According to DFT (r2SCAN), TiNiPt2 (P4/mmm) has a unscreened plasma energy of free electrons of 2.59 eV, a least unscreened plasma energy over polarisations of 2.42 eV, a lowest plasmon of 22.16 eV, a sunlight absorbed by an opaque piece of 38 %, a daylight through a 10 nm film of 8 % and a width of hyperbolic range of 0.00 eV. At the DFT (r2SCAN) level, Ag3Zn7 (C2/m) shows a unscreened plasma energy of free electrons of 8.82 eV, a least unscreened plasma energy over polarisations of 8.47 eV, a lowest plasmon of 10.79 eV, a plasmonic quality −ε1/ε2 at 633 nm of 1.1, a sunlight absorbed by an opaque piece of 19 % and a daylight through a 10 nm film of 19 %. At the DFT (r2SCAN) level, La2Pt3CuSn4 (P-4m2) shows a unscreened plasma energy of free electrons of 4.70 eV, a least unscreened plasma energy over polarisations of 3.94 eV, a lowest plasmon of 12.92 eV, a sunlight absorbed by an opaque piece of 44 %, a daylight through a 10 nm film of 31 % and a width of hyperbolic range of 0.00 eV. According to DFT (r2SCAN), ordered Hf0.25Zr0.75Ru (Pmmm) has a unscreened plasma energy of free electrons of 4.61 eV, a least unscreened plasma energy over polarisations of 4.52 eV, a lowest plasmon of 12.42 eV, a sunlight absorbed by an opaque piece of 46 %, a daylight through a 10 nm film of 22 % and a width of hyperbolic range of 0.00 eV. According to DFT (r2SCAN), Ti8FeNi3 (P4/mmm) has a unscreened plasma energy of free electrons of 3.81 eV, a least unscreened plasma energy over polarisations of 2.52 eV, a lowest plasmon of 16.23 eV, a sunlight absorbed by an opaque piece of 40 %, a daylight through a 10 nm film of 18 % and a width of hyperbolic range of 0.00 eV. According to DFT (r2SCAN), ordered Zr0.5Ti0.5Rh (Cmcm) has a unscreened plasma energy of free electrons of 3.36 eV, a least unscreened plasma energy over polarisations of 1.95 eV, a lowest plasmon of 11.79 eV, a sunlight absorbed by an opaque piece of 45 %, a daylight through a 10 nm film of 23 % and a width of hyperbolic range of 0.00 eV. According to DFT (r2SCAN), Y4COS2 (P2/m) has a unscreened plasma energy of free electrons of 3.95 eV, a least unscreened plasma energy over polarisations of 3.73 eV, a lowest plasmon of 2.00 eV, a width of clear window above plasmon of 0.00 eV, a plasmonic quality −ε1/ε2 at 633 nm of 0.07 and a sunlight absorbed by an opaque piece of 54 %. At the DFT (r2SCAN) level, Fe4Pt5Cu (P4/mmm) shows a unscreened plasma energy of free electrons of 6.53 eV, a least unscreened plasma energy over polarisations of 5.63 eV, a lowest plasmon of 23.23 eV, a sunlight absorbed by an opaque piece of 36 %, a daylight through a 10 nm film of 16 % and a width of hyperbolic range of 0.00 eV. According to r2SCAN+rVV10, SrGaBi2 (P4/nmm) has a unscreened plasma energy of free electrons of 5.46 eV, a least unscreened plasma energy over polarisations of 0.56 eV, a lowest plasmon of 11.98 eV, a sunlight absorbed by an opaque piece of 42 %, a daylight through a 10 nm film of 19 % and a width of hyperbolic range of 0.72 eV. According to r2SCAN+rVV10, AuBi2 (Pa-3) has a unscreened plasma energy of free electrons of 4.93 eV, a lowest plasmon of 10.43 eV, a plasmonic quality −ε1/ε2 at 633 nm of 0.55, a sunlight absorbed by an opaque piece of 31 %, a daylight through a 10 nm film of 17 % and a mean interband ε2 from 800 to 2500 nm of 53. At the DFT (r2SCAN) level, BaPdAgSn2 (I-4m2) shows a unscreened plasma energy of free electrons of 4.80 eV, a least unscreened plasma energy over polarisations of 4.49 eV, a lowest plasmon of 10.38 eV, a plasmonic quality −ε1/ε2 at 633 nm of 0.21, a sunlight absorbed by an opaque piece of 45 % and a daylight through a 10 nm film of 42 %. According to DFT (r2SCAN), Sr3Pd7Zn2 (R-3m) has a unscreened plasma energy of free electrons of 3.16 eV, a lowest plasmon of 7.52 eV, a plasmonic quality −ε1/ε2 at 633 nm of 0.18, a sunlight absorbed by an opaque piece of 43 %, a daylight through a 10 nm film of 26 % and a width of hyperbolic range of 0.00 eV. At the r2SCAN+rVV10 level, La3PSe2 (Immm) shows a unscreened plasma energy of free electrons of 4.48 eV, a least unscreened plasma energy over polarisations of 3.97 eV, a lowest plasmon of 1.72 eV, a width of clear window above plasmon of 0.07 eV, a sunlight absorbed by an opaque piece of 54 % and a daylight through a 10 nm film of 78 %. At the DFT (r2SCAN) level, Y2ScGe2 (P4/mbm) shows a unscreened plasma energy of free electrons of 2.53 eV, a least unscreened plasma energy over polarisations of 1.74 eV, a lowest plasmon of 15.17 eV, a sunlight absorbed by an opaque piece of 53 %, a daylight through a 10 nm film of 28 % and a width of hyperbolic range of 0.00 eV. At the DFT (r2SCAN) level, Mg8Au2In (C2/m) shows a unscreened plasma energy of free electrons of 5.64 eV, a least unscreened plasma energy over polarisations of 4.82 eV, a lowest plasmon of 10.70 eV, a plasmonic quality −ε1/ε2 at 633 nm of 1.5, a sunlight absorbed by an opaque piece of 19 % and a daylight through a 10 nm film of 23 %. According to r2SCAN+rVV10, Ca2In3Bi3 (Pmmm) has a unscreened plasma energy of free electrons of 5.75 eV, a least unscreened plasma energy over polarisations of 4.91 eV, a lowest plasmon of 11.57 eV, a plasmonic quality −ε1/ε2 at 633 nm of 1.0, a sunlight absorbed by an opaque piece of 23 % and a daylight through a 10 nm film of 23 %. At the DFT (r2SCAN) level, VCrC (P3m1) shows a unscreened plasma energy of free electrons of 3.78 eV, a lowest plasmon of 12.31 eV, a sunlight absorbed by an opaque piece of 40 %, a daylight through a 10 nm film of 14 % and a mean interband ε2 from 800 to 2500 nm of 41. At the DFT (r2SCAN) level, Ni2BiAs (Pbcm) shows a unscreened plasma energy of free electrons of 4.91 eV, a least unscreened plasma energy over polarisations of 4.68 eV, a lowest plasmon of 17.77 eV, a plasmonic quality −ε1/ε2 at 633 nm of 0.61, a sunlight absorbed by an opaque piece of 32 % and a daylight through a 10 nm film of 29 %. According to DFT (r2SCAN), Sc2RhAg (Fm-3m) has a unscreened plasma energy of free electrons of 5.43 eV, a lowest plasmon of 12.11 eV, a plasmonic quality −ε1/ε2 at 633 nm of 0.23, a sunlight absorbed by an opaque piece of 41 %, a daylight through a 10 nm film of 47 % and a mean interband ε2 from 800 to 2500 nm of 24. According to DFT (r2SCAN), ScPd5Au2 (Pbam) has a unscreened plasma energy of free electrons of 3.95 eV, a least unscreened plasma energy over polarisations of 3.07 eV, a plasmonic quality −ε1/ε2 at 633 nm of 0.23, a sunlight absorbed by an opaque piece of 38 %, a daylight through a 10 nm film of 23 % and a width of hyperbolic range of 0.00 eV. According to DFT (r2SCAN), CaZn3Ga2 (Immm) has a unscreened plasma energy of free electrons of 4.49 eV, a least unscreened plasma energy over polarisations of 4.03 eV, a lowest plasmon of 13.03 eV, a plasmonic quality −ε1/ε2 at 633 nm of 0.14, a sunlight absorbed by an opaque piece of 34 % and a daylight through a 10 nm film of 13 %. According to DFT (r2SCAN), Y2Ir3PdGe4 (P-4m2) has a unscreened plasma energy of free electrons of 3.96 eV, a least unscreened plasma energy over polarisations of 2.08 eV, a lowest plasmon of 18.59 eV, a plasmonic quality −ε1/ε2 at 633 nm of 0.42, a sunlight absorbed by an opaque piece of 41 % and a daylight through a 10 nm film of 36 %. According to DFT (r2SCAN), CaY4Au5 (P4/mmm) has a unscreened plasma energy of free electrons of 4.91 eV, a least unscreened plasma energy over polarisations of 4.25 eV, a lowest plasmon of 11.05 eV, a plasmonic quality −ε1/ε2 at 633 nm of 0.90, a sunlight absorbed by an opaque piece of 36 % and a daylight through a 10 nm film of 58 %. At the DFT (r2SCAN) level, Pd6Sb2As (P-62m) shows a unscreened plasma energy of free electrons of 5.04 eV, a least unscreened plasma energy over polarisations of 4.54 eV, a lowest plasmon of 17.83 eV, a plasmonic quality −ε1/ε2 at 633 nm of 0.29, a sunlight absorbed by an opaque piece of 40 % and a daylight through a 10 nm film of 30 %.